{"compound": "AlInMg", "space_group": "I4mm, tetragonal", "system": "neutral Al vacancy defect, simulation box of 27 atoms", "method": "DFT-PBEsol", "electronic density of states near the Fermi level (within about 0.4 eV) [states/eV per atom]": 0.421}
{"compound": "Ti3MoRuCo", "space_group": "P4mm", "system": "neutral Co-on-Ru antisite, 24-atom cell", "method": "WC", "electronic density of states near the Fermi level (within about 0.4 eV) [states/eV per atom]": 0.832}
{"compound": "Hf5ScN6", "space_group": "C2/m, monoclinic", "system": "S at the N position (site 1 of 2), substitution level 1/18", "method": "DFT-HSE06", "electronic density of states near the Fermi level (within about 0.4 eV) [states/eV per atom]": 0.253}
{"compound": "InHfMg2", "space_group": "P4/mmm, tetragonal", "method": "HSE12s", "electronic density of states near the Fermi level (within about 0.4 eV) [states/eV per atom]": 0.374}